DFT results

* V$_{2}$SiO$_{5}$ (space group P$\bar{1}$, triclinic): r2SCAN meta-GGA volume per atom 10.3 Å³ per atom
* La3BeCrS7 (space group P63): r2SCAN meta-GGA volume per atom 22.4 Å³ per atom
* wolframite-type ScTaO4 (space group P2/c): r2SCAN meta-GGA volume per atom 11.6 Å³ per atom
* TaW2 (space group P63/mmc): r2SCAN meta-GGA volume per atom 17.3 Å³ per atom
* cubic FeCsO$_{2}$: r2SCAN+U volume per atom 19.4 Å³ per atom
* tantalum selenide (Ta$_{2}$Se$_{9}$) (space group P$\bar{1}$, triclinic): r2SCAN+rVV10 volume per atom 25.8 Å³ per atom
* Al$_{2}$CuSe$_{3}$I (space group P1, triclinic): HSE06 hybrid DFT volume per atom 26.1 Å³ per atom
* bismuth magnesium telluride (Bi$_{2}$MgTe$_{4}$) (space group R$\bar{3}$m, rhombohedral): vdW-DF3-opt2 volume per atom 32.3 Å³ per atom
* calcium bismuth antimonide (Ca$_{5}$Bi$_{2}$Sb$_{2}$) (space group Cmce, orthorhombic): r2SCAN+rVV10 volume per atom 31.0 Å³ per atom
* HfZrFe4 (space group F-43m): r2SCAN meta-GGA volume per atom 14.7 Å³ per atom
* magnesium hafnium nitride (MgHfN$_{2}$) (space group I4$_{1}$/amd, tetragonal): r2SCAN meta-GGA volume per atom 11.1 Å³ per atom
* AgPN$_{2}$ (space group I$\bar{4}$2d, tetragonal): r2SCAN meta-GGA volume per atom 11.0 Å³ per atom
* intermetallic Ta$_{3}$Mo$_{5}$ (space group Immm, orthorhombic): r2SCAN meta-GGA volume per atom 16.4 Å³ per atom
* intermetallic Mn$_{3}$Co$_{3}$Ga$_{2}$ (space group Pmmm, orthorhombic): r2SCAN meta-GGA volume per atom 12.8 Å³ per atom
* intermetallic Y$_{3}$Pd$_{3}$Ga$_{8}$ (space group Immm, orthorhombic): r2SCAN meta-GGA volume per atom 18.1 Å³ per atom
* Ti3Zn2O (space group P4132): r2SCAN+rVV10 volume per atom 13.0 Å³ per atom